Formula; System; Functional; Remark; Energy of segregation from the same kind of site in bulk TiSi2 to the most stable site (negative if bound) [eV]
interstitial B at the (131) twin boundary in C54 TiSi2; 1.37 solute atoms per nm², with a the shortest axis and c the longest; RPBE; not checked against measurements; -0.31